{"formula": "F2Mg", "sg": "Pbcn", "case": "Ga(i) center", "xc": "r2SCAN, against HSE06's band edges", "donor ionization energy [eV]": 2.28, "acceptor ionization energy ΔEA from the valence band edge [eV]": 9.13, "deepest defect energy level (above the VBM or below the CBM, whichever is closer) [eV]": 4.24}
{"formula": "SbZr", "sg": "Fm-3m", "xc": "r²SCAN", "E_f [eV/atom]": -0.7}
{"formula": "Cu2GeS2Te2Zn(100) surface", "sg": "C2", "xc": "HSE06, as a correction to r2SCAN+rVV10", "remark": "about 0.5 eV more on a face of like energy", "HSE06 ionization potential [eV]": 5.01, "HSE06 electron affinity of the most stable surface [eV]": 3.94}
{"formula": "Ag3O12V4(001) surface", "sg": "P1", "xc": "r2SCAN+U+rVV10", "surface energy [J/m2]": 0.5}
{"formula": "Al2Ni(114) surface", "sg": "I4/mmm", "case": "no spin", "xc": "r²SCAN", "surface energy [J/m2]": 1.7}
{"formula": "ThPdSi", "sg": "P63mc", "xc": "r²SCAN", "volume per atom [A^3/atom]": 21}
{"formula": "Pb2IrO6", "sg": "Pbcn", "xc": "r²SCAN", "bulk modulus B [GPa]": 91}
{"formula": "GaGeSr(10-14) surface", "sg": "P63/mmc", "xc": "RPBE", "non-dissociative N2 adsorption energy with the RPBE functional [eV]": -0.11}
{"formula": "O3RaTi", "sg": "R3m", "xc": "r2SCAN+rVV10", "electron band mass [m0]": 2.39}
{"formula": "MoNb5", "sg": "C2/m", "xc": "r2SCAN+rVV10", "Wulff-shape surface energy Σγ_hkl A_hkl/ΣA_hkl [J/m2]": 2.74, "flatness of the minimum-surface-energy crystal shape": 1.01, "elongation of the equilibrium crystal shape": 1.01, "degree of sphericity of the equilibrium crystal habit": 0.95, "formation energy at a particle size of 5 nm [eV/atom]": 0.333}
{"formula": "Mn2Nd", "sg": "Ama2", "xc": "r²SCAN", "remark": "4f moments left out", "maximum local moment m_max [μ_B]": 4.05, "magnetisation μ0M [T]": 0.01, "unsigned degree of spin polarisation at EF [%]": 40}
{"formula": "LiP3Si3", "sg": "Pbam", "xc": "a learned potential, harmonic, on a structure that the potential relaxed and DFT didn't", "lowest Γ-point optical phonon frequency from a machine-learned potential (negative if imaginary) [cm^-1]": 42, "highest zone-centre mode wavenumber from an ML force field neglecting LO/TO splitting [cm^-1]": 535, "lowest vibrational wavenumber among modes that double the unit cell (machine-learned force field, negative when imaginary) [cm^-1]": 28, "most negative phonon frequency (MLIP, 0 if no imaginary modes) [cm^-1]": 0, "upper limit of the phonon spectrum predicted by an ML potential [cm^-1]": 538, "average phonon frequency from a machine-learning interatomic potential [cm^-1]": 305}
{"formula": "matlockite (PbClF)", "sg": "P4/nmm", "case": "F vacancy", "xc": "the study of a defect in HSE06 (on r2SCAN+rVV10's structures)", "HSE06 donor ionization energy [eV]": 0.85, "defect acceptor charge transition level (CTL) relative to EV from the HSE06 hybrid functional [eV]": 3.68}
{"formula": "B6NaNbO18Sr6", "sg": "R-3", "xc": "r²SCAN", "bulk modulus B [GPa]": 61}
{"formula": "As4HgMgSn2", "sg": "I-4", "xc": "the study of doping limits (r2SCAN+rVV10, against HSE06's band edges)", "n-type pinning energy below the CBM [eV]": -0.63, "p-type dopability limit above the valence band edge [eV]": 0.31, "lower of the two doping limits, each measured into the gap from its band edge [eV]": -0.63}
{"formula": "Mg2P2Zn", "sg": "P3m1", "xc": "r2SCAN+rVV10", "net magnetic moment μ [μ_B/atom]": 0.0}
{"formula": "Sc3InO2", "sg": "Pmmn", "case": "(001) surface", "xc": "r2SCAN+rVV10", "WF [eV]": 4.1}
{"formula": "anti-Th3P4-type Bi3La4(100) surface", "xc": "r²SCAN", "r²SCAN adsorption energy E_ads of molecularly adsorbed H2 [eV]": -0.16}
{"formula": "zircon-type LuPO4", "sg": "I41/amd", "xc": "r2SCAN+U ΔSCF, scaled to measurement", "estimated energy of the first Ce³⁺ 4f–5d absorption band [eV]": 3.90}
{"formula": "IrP3Si3", "sg": "P1", "xc": "r2SCAN+rVV10", "net magnetic moment μ [μ_B/atom]": 0.0}
{"formula": "As8Cu3Zr4", "sg": "P-42m", "case": "slab: large", "xc": "r²SCAN", "Ead of O using r²SCAN [eV]": -1.001, "OOH adsorption energy using the regularized-restored SCAN (r²SCAN) functional [eV]": 1.80, "difference in adsorption energy (O minus OOH) at the r2SCAN level [eV]": -2.80}
{"formula": "Li6MgNi7O16", "sg": "P-1", "xc": "r²SCAN", "remark": "the magnetic order is undecided", "maximum local moment m_max [μ_B]": 0.84, "magnetisation μ0M [T]": 0.00, "energy of the lowest non-ferromagnetic order relative to the ferromagnetic state [meV per magnetic atom]": -1}
{"formula": "Mo2O6V(101) surface", "sg": "P42/mnm", "xc": "r²SCAN", "surface energy [J/m2]": 1.3}
{"formula": "CuMn2O5(100) surface", "sg": "C2/c", "xc": "r2SCAN+U", "surface energy [J/m2]": 0.9}